r2SCAN meta-GGA run on Sc2Ni3Ge in P63/mmc finished: elastic shear modulus = 77.3 GPa, elastic modulus (E) = 198 GPa, Poisson's ratio = 0.28, ρ = 6.68 g/cm^3, bulk modulus B = 149 GPa, Ranganathan–Ostoja-Starzewski anisotropy index = 0.39
r2SCAN+rVV10 shifted to the HSE06 gap run on Ba2NpCl8 in C2/m finished: long-wavelength refractive index = 1.90, high-frequency dielectric constant = 3.63, index of refraction at 589 nm = 1.97, long-wavelength birefringence = 0.033, birefringence Δn at 589 nm = 0.052, Abbe coefficient = 15
r2SCAN+rVV10 run on AgBi4Te7 in P-3m1 finished: plasma energy ħω_p = 1.72 eV, rms electron group velocity at EF = 2.64 ×10⁵ m/s, resistivity–mean free path product (ρλ) = 48.2 ×10⁻¹⁶ Ω m², minimum plasma frequency = 1.19 eV, largest principal plasma frequency = 1.94 eV, resistivity–mean free path product along the best axis = 39.7 ×10⁻¹⁶ Ω m²
r2SCAN+rVV10 run on TeSeF in P-1 finished: interband ε2 averaged over 800–2500 nm = 12
r2SCAN meta-GGA run on Mg2Cu2Ga3 in C2/m finished: avg. Bader vol. (Mg) = 6.7 Å3, avg. Bader vol. (Cu) = 19.3 Å3, avg. Bader vol. (Ga) = 20.1 Å3
r2SCAN+rVV10 run on BaFeB in P4/nmm finished: largest on-site spin moment (sphere-integrated) = 1.19 μB
r2SCAN+U run on RbMnAs2O7 in P-1 finished: theoretical VBM–CBM gap = 1.50 eV
r2SCAN+rVV10 run on LiAc2USe6 in R3 finished: number of electrons in occupied 4p states per Se atom = 4.5, centroid of the occupied Se 4p PDOS (E_VBM = 0) = -1.82 eV
r2SCAN+U+rVV10 run on RbCaCoBr5 in C2/c finished: average cobalt spin moment with its induced spin polarisation included = 3 μB
r2SCAN meta-GGA run on Ca2Cu3Ge2 in C2/m finished: ε1 at 633 nm = -5.0, imaginary part of the dielectric constant at a wavelength of 633 nm = 17
r2SCAN meta-GGA run on Dy3ONS2 in C2/m finished: electron effective mass along [010] = 0.43 mₑ, electron m* at 3° relative to the c axis = 2.3 mₑ, electron mass in a direction 3° away from the perpendicular to the b–c plane = 5.8 mₑ
HSE06 hybrid DFT run on MgCrP2O7 in P21/c finished: max. abs. magnetic moment per Cr atom (within atomic spheres) = 3.14 μB